Task: estimate the rev-vdW-DF2 result for the band of the bend of OH bonded to Si (the highest in wavenumber of 3 such; one mode per cell) at the reacting site before the step O-H* + SiMe2(NMe2)2 → O-SiMe(NMe2)2* + CH4 on a-SiO2 (4.1 OH/nm²) (cell covering 1.5 square nanometres) (remark: such values missed their lab check in r2SCAN+rVV10; one small patch, and a learned potential made the glass).
Answer: wave number (harmonic) 1143 cm^-1